compound	space group	system	theory	result
TiMo3Si2C6	P3m1	-1.5% uniaxial strain along [0001]	MACE-MPA-0 (machine-learned potential)	energy relative to the unstrained cell 1.129 meV/atom; uniaxial stress, positive in tension -2.064 GPa
Ga2NP	No. 160	+3% biaxial strain in the (0001) plane, other dimensions held	SevenNet-0 (machine-learned potential)	energy relative to the unstrained cell 14.92 meV/atom; mean in-plane stress, positive in tension 4.683 GPa